Simulation summary

[HISS+SOC] TiIr7 (space group No. 225), (001)-plane biaxial strain: +1%: N(E) within ~0.2 eV of E_F = 0.616 states/eV per atom, E_strained − E_unstrained = 5.713 meV/atom, average in-plane normal stress (+ tensile, − compressive) = 6.522 GPa
[HSE03] V2PdSi2 (space group No. 71): N(E) within ~0.2 eV of E_F = 0.381 states/eV per atom
[MS2] MgIrAgAl (space group F-43m), on the lattice of MgIrRhAl: N(E) within ~0.2 eV of E_F = 0.320 states/eV per atom, mean magnitude of the group velocity on the Fermi surface = 9.055 10⁵ m/s
[GGA-PBEsol] YPd2Al (space group P63/mmc): N(E) within ~0.2 eV of E_F = 0.561 states/eV per atom
[MS-B86bl] Ti2NiAl3 (space group No. 166): N(E) within ~0.2 eV of E_F = 0.955 states/eV per atom
[AM05] L12 VRh3: N(E) within ~0.2 eV of E_F = 0.586 states/eV per atom, mean magnitude of the group velocity on the Fermi surface = 4.862 10⁵ m/s
[AM05] SnSi7 (space group No. 156), uniaxial strain ∥ [1-100]: -2.4%: N(E) within ~0.2 eV of E_F = 0.089 states/eV per atom, E_strained − E_unstrained = 4.052 meV/atom, stress along the uniaxial loading direction (positive for tension) = -2.631 GPa
[mBEEF] Ti4MoWC4 (space group No. 6), +1.5% (001) biaxial strain, out-of-plane dimension fixed: N(E) within ~0.2 eV of E_F = 0.313 states/eV per atom